Calculated properties

| crystal | space group | system | method | remark | result |
|---|---|---|---|---|---|
| oxidation of the Si–Si bond in the silicon cluster model SiH2(OH)-SiH(SiH3)2 by HO2⁻ in aqueous solution | - | stepwise oxidation mechanism, 3 additional explicit waters, etchant concentration 1 mol/L | LC-ωPBE-D3(BJ)/SMD//B3LYP-D4 | this method missed its lab check; the change with temperature is unreliable | log10 of the Eyring rate constant per bond (s⁻¹) at 80 °C and 1 M etchant 6.6 |
| formation of the F⁺ fragment ion from gaseous GeHFCl⁺ by neutral loss of GeHCl | - | - | ωB97M-V//ωB97X-D3(BJ) | not checked against measurements | dissociation energy at 0 K 12.69 eV |
| a-Si3N4 with 4.3 NH2/nm² and 4.3 NH/nm² | - | reaction N-H* + Mo(NtBu)2(NMe2)2 → N-Mo(NtBu)2(NMe2)* + HNMe2 (Mo(NtBu)2(NMe2)2 = bis(tert-butylimido)bis(dimethylamido)molybdenum) at a full inhibitor layer of acetic acid (bound by AcOH + NH2* → C2H3O2* + NH3; 4.3 per nm²), cell footprint 1.16 nm² | r2SCAN+rVV10 | not checked against measurements; an unconfirmed saddle; crowded by its periodic images; its edge-sharing tetrahedra may be unusually reactive; one patch of a glass that a learned potential made; the slab has a lower form | reaction barrier from the adsorbed state 2.17 eV |
| CH3CH(CH3)O/Ni(111) | - | - | RPBE//rev-vdW-DF2 | the same calculation in rev-vdW-DF2 missed its lab check | energy of formation from CH4(g), H2O(g) and H2(g) 2.74 eV |
| clean Cu(111) surface | - | tetrakis(ethylmethylamido)hafnium adsorbed, cell footprint 1.48 nm² | r2SCAN+rVV10 | - | minimum Hf(molecule)–Cu(surface) distance 3.02 Å; minimum N(molecule)–Cu(surface) distance 2.22 Å; max. Δd/d_0 of the molecule's Hf-N bonds on adsorption 4 %; net molecular charge in the adsorbed state (Bader partitioning) 0.11 e |
| Al | Fm-3m | free-standing 1.13 nm thick (110) film, 8 atomic layers | PBEsol on rescaled r2SCAN geometries | not checked against measurements | energy per atom relative to the bulk crystal at 0 K 0.203 eV atom⁻¹; effective surface energy γ_eff at 0 K (excess energy per nominal area) 1.14 J/m² |
| alpha-quartz germanium oxide | - | F_O, charge +1, atom: O with 2 Ge at 1.72 to 1.78 Å, 2.8 Å from the defect | PBEsol ΔSCF on r2SCAN geometries | such values missed their lab check | ΔE_B(O 1s) relative to the perfect crystal 1.09 eV |
| Sb_Sn in free-standing monolayer SnO | - | - | r2SCAN+rVV10 | such values missed their lab check | E(-/2-) - E_VBM 3.16 eV; E_CBM - E(-/2-) 0.26 eV; vacuum-referenced (-1/-2) charge transition level -2.69 eV; E(+/-) - E_VBM 2.26 eV; E_CBM - E(+/-) 1.16 eV; vacuum-referenced (+1/-1) charge transition level -3.59 eV |
| amorphous SiO2 dried to 1.4 free OH per nm², with strained Si atoms exposed | - | reaction HfCl4 → HfCl3* + Cl* at a full inhibitor layer of aniline (bound by aniline → C6H6N* + H*; 1.4 per nm²), less one molecule per cell,, cell footprint 1.45 nm² | optB88-vdW//r2SCAN+rVV10 | not checked against measurements; one patch of a glass that a learned potential made; the slab has a lower form | ΔE‡ relative to the separated reactants -0.75 eV; reaction barrier from the adsorbed state 0.61 eV; E_TS(inhibited) − E_TS(uninhibited), each at its best site 0.11 eV; ΔE_rxn (separated reactants → adsorbed products) -3.11 eV |
| the gas-phase ion-pair formation e⁻ + GeH(NMe2)2 → Ge(NMe2)2⁺ + H⁻ + e⁻ | - | - | r2SCAN-D4//ωB97X-D3(BJ) | not checked against measurements | reaction threshold energy from thermochemistry at 0 K 7.88 eV |
| YAu2 | I4/mmm | J ∥ [010] on (100), single crystal, Fuchs-Sondheimer-type diffuse surfaces with p = 0 | r2SCAN + a Boltzmann size-effect model | not checked against measurements; its bulk resistivity comes from a calculation that missed its lab check | electrical resistivity as a 5 nm thin film at 295 K 26.0 μΩ cm; electrical resistivity as a 10 nm thin film at 295 K 19.2 μΩ cm; electrical resistivity as a 20 nm thin film at 295 K 15.5 μΩ cm |
| polar orthorhombic (Pca21) Hf0.5Zr0.5O2 with Sc on 6.25% of the cation sites and compensating vacancies on 1.56% of the O sites | - | coherent with the (001) plane of the polar phase at -2% biaxial strain, in its own most stable orientation, one SQS supercell (Hf15Zr15Sc2O63) | PBEsol | not checked against measurements | shortest edge length of the pseudo-cubic unit cell 4.933 Å; intermediate-length cell edge in the pseudocubic setting 5.128 Å; longest cell edge in the pseudocubic setting 5.256 Å |
| clean Ru(0001) surface | - | reaction [C4H7O]* + Ru(PhEt)(Et-chd) → [C4H7O]Ru(PhEt)* + Et-chd (Ru(PhEt)(Et-chd) = (1-ethyl-1,4-cyclohexadiene)(ethylbenzene)ruthenium) at a full inhibitor layer of butanal (bound by butanal → C4H7O* + ½ H2; 3.8 per nm²), cell footprint 1.57 nm² | optB88-vdW//r2SCAN+rVV10 | not checked against measurements | overall energy change of reaction from isolated reactants to isolated products 1.05 eV |
| CC(O)CHCO/Mo(111) | - | - | RPBE//rev-vdW-DF2 | the same calculation in rev-vdW-DF2 missed its lab check | energy of formation from CH4(g), H2O(g) and H2(g) 5.05 eV |
| amorphous HfO2 with 6.7 OH per nm² | - | reaction O-H* + Hf(OtBu)4 → O-Hf(OtBu)3* + tBuOH (Hf(OtBu)4 = tetrakis(tert-butoxo)hafnium) at a full inhibitor layer of (dimethylamino)trimethylsilane (bound by SiMe3(NMe2) + H* → SiC3H9* + C2H7N; 2.5 per nm²), 1.19 nm² cell | optB88-vdW//r2SCAN+rVV10 | not checked against measurements; a surface atom is drawn up, over an unknown barrier; one patch of a glass that a learned potential made | ΔE_rxn (separated reactants → adsorbed products) -0.36 eV; overall energy change of reaction from isolated reactants to isolated products 0.28 eV |
| the first intermediate in the aqueous oxidation of the Si-Ge bond of SiH(OH)2-GeH3 (a cluster model of SiGe) by H2O2 | - | 3 further explicit waters, etchant at 1 mol/L, multistep oxidation; at this point: adduct | ωB97M-V/SMD//B3LYP-D4 | - | Si(central)–Ge(leaving) Wiberg index 0.84; IAO net charge q(Si) of the central atom 1.29 e; IAO partial charge of the leaving germanium atom 0.11 e |
| pristine TiN(100) after an uptake of 1.4 Cl atoms nm⁻² | - | recoil ejection of Cl from the surface, PKA: outermost Cl with 1 Cl–Ti bond to the surface, E_PKA = 4.477 eV, direction: outward normal, cell: 0.71 nm², temperature: 0 K, one trajectory | r2SCAN molecular dynamics | the fragment may still share charge with the slab where its flight was stopped | potential energy change at 10.5 fs 0.59 eV; potential energy change at 22.88 fs 1.46 eV; potential energy change at 37.06 fs 2.13 eV; potential energy change at 50.33 fs 2.45 eV; potential energy change at 67.17 fs 2.60 eV |
| reaction Ni(acac)2(g) + 3 H2(g) + 2 SiH4(g) → NiSi2(s) + 5 C2H4(g) + 4 H2O(g) | - | acac: acetylacetonate | ωB97M(2) with measured sublimation enthalpies and rev-vdW-DF2's formation energy of the solid | the same calculation in ωB97M-V missed its lab check | heat of reaction at 298 K (ΔH) -0.50 eV |
| gaseous CMe | - | name: methylcarbon | CCSD(T)//ωB97X-D3(BJ) | not checked against measurements | IE_v 8.69 eV; adiabatic ionisation potential (AIP) 8.45 eV; vertical electron affinity 0.17 eV; vertical detachment energy of the anion 0.63 eV |
| amorphous InGaZnO_x (In/Ga/Zn molar ratio 2/1/2) | - | In atom (neighbours O at 2.08, 2.13, 2.14, 2.14 and 2.16 Å; nearest metal Ga at 3.12 Å; 4.3 Å from the defect) at an O vacancy (charge +1; the missing O was bonded to 1 In and 2 Ga; nearest metals Ga at 1.6 Å, Ga at 2.0 Å, In at 2.5 Å, Zn at 3.4 Å and Zn at 3.5 Å) | LAK on r2SCAN geometries | a learned potential made the glass; the structure isn't a minimum in HSE06; it may ionize in a larger cell; this form is never the stable one in HSE06 | atomic s spin population ρ_s in the PAW sphere 0.002 electrons; l = 1 projected spin population in the atom's PAW augmentation sphere 0.001 electrons; d-projected spin population within the atomic PAW sphere 0.000 electrons |
| B3 aluminium arsenide | - | Sn_Al, charge state +1 | HSE06 | - | nearest-neighbor Sn–As distance (4 As atoms) 2.59 Å; Sn–As bond-stretching stiffness for each of the 4 As atoms closest to Sn 6.9 eV/Å² |
| gas-phase reaction Co(CO)2(NO)(NCMe) → Co(CO)(NO)(NCMe) + CO | - | NCMe: acetonitrile | ωB97M(2)//PBE0-D3(BJ) | this method missed its lab check; the functionals disagree widely | BDE at 298 K 190.1 kJ mol⁻¹ |
| Mo(NH)(PF3) adsorbed on Mo/N-terminated β-Mo2N(001) | - | - | RPBE//rev-vdW-DF2 | the same calculation in rev-vdW-DF2 missed its lab check; some starts fell apart, so it may be short-lived | formation energy w.r.t. Mo(s) + HF(g) + PH3(g) + NH3(g) + H2(g) -0.47 eV |
| pristine MgO(100) | - | C atom (in C3H9Si; bonded to 3 H and Si; one of 3 alike) of the adsorbed product of the step SiMe3(NMe2) → SiMe3* + NMe2*, coverage 0.71 × 10¹⁴ cm⁻² | HSE06 ΔSCF on r2SCAN+rVV10 geometries | not checked against measurements; the product may have lower forms | C 1s core-level shift (CLS) from the C site with 3 H and one Si as nearest neighbors in an isolated DMATMS molecule -1.30 eV |
| gallium(III) arsenide (GaAs) | F-43m | arsenic on a gallium site at a coherent twin boundary (CTB) on (111), rotation twin, q = 0 | r2SCAN (VASP) | not checked against measurements | ΔE_seg (site adjacent to the fault plane, nearest position, negative = segregation favored) -0.059 eV; segregation energy at the lowest-energy site near the fault (negative = bound) -0.123 eV; change in the fault energy per 1% of sites (of the Ga sites, estimated for a dilute random solution) -1.7 mJ/m² |
| (100) surface of LiF | - | reaction Li(acac)* → Li vacancy + Li(acac)(g) at a top Li atom (originally bonded to 5 F), simulation cell with a 1.18 nm² cross-section parallel to the surface | r2SCAN+rVV10 | not checked against measurements | ΔE_des of the etch product 2.43 eV |
| gas-phase reaction Fe(triaz)2 → Fe(triaz) + triaz | - | triaz: 1,3-diisopropyltriazenido | PBE0-D3(BJ) | - | r(Fe-N), leaving ligand, reactant geometry 2.031 Å; overall Wiberg-Mayer bond order between the leaving ligand and the rest of the complex 0.74; net charge on the dissociating ligand in the undissociated reactant from Bader analysis -0.65 e; electronic dissociation energy to unrelaxed fragments 446 kJ mol⁻¹ |
| isolated slab with 2 metal-atom layers built from bulk non-polar Pbcn ZrO2 in the (001) orientation | - | 5.0 x 5.6 x 5.2 Å reference cell for hkl, uncovered surfaces | LDA on r2SCAN+rVV10 geometries | not checked against measurements; the Pbcn crystal isn't quite a minimum; the film left that phase as it relaxed, and what it became depends on the search | surface excess energy per unit area relative to the parent crystal, averaged over both sides 1.393 J/m²; ΔE vs. bulk monoclinic (P21/c) 1425.9 meV per cation; absolute value of the vacuum-level discontinuity across the film 0.00 eV |
| gaseous Ru(iPr-amd)2 | - | iPr-amd: N,N'-diisopropylacetamidinato | PBE0-D3(BJ) | - | electric dipole moment 0.11 D; HOMO level -4.79 eV; computed HOMO-LUMO energy gap 3.63 eV; E_ZPE 1286.3 kJ mol⁻¹; entropy at 298 K and standard pressure 741 J/(mol K); harmonic IR peak position of the most intense band 1569 cm-1 |
| anatase-phase TiO2 in which 1 Ga and 1 V replace Ti atoms in a cell of 8 formula units | - | lowest-energy configuration found, relaxed to zero stress, space group P-42m, parent anatase axes with a ≤ b | r2SCAN+rVV10 | this method missed its lab check | wavenumber of the soft transverse optical phonon polarised along a 117 cm-1; ω_soft (E ∥ b) 117 cm-1; soft-mode frequency along the c axis 317 cm-1; fraction of the a-axis ionic permittivity due to the soft mode 0.21; soft-mode share of the b-axis lattice permittivity 0.21; fractional soft-mode contribution to ε_ion along c 0.27 |
| aqueous cleavage of the Si-P bond of SiH2(OH)-PH2 (a cluster model of phosphorus-doped silicon) by HF2⁻ | - | with 3 extra explicit water molecules and 1 M etchant, via an associative route | DLPNO-CCSD(T)/CBS//B3LYP-D4 plus ωB97M-V/SMD solvation | this method missed its lab check; rough, as its top isn't a saddle | activation free energy at 25 °C (largest rise from the reactants or any earlier minimum) 53.5 kJ mol⁻¹; log10 of the Eyring rate constant per bond (s⁻¹) at 25 °C and 1 M etchant 3.4 |
| gas-phase dissociative electron attachment e⁻ + Si(NH2)(NMe2) → Si(NH2)⁻ + NMe2 | - | - | B2GP-PLYP-D3(BJ)//ωB97X-D3(BJ) | not checked against measurements; a ground state's spin is unsure | reaction threshold energy from thermochemistry at 0 K 3.79 eV |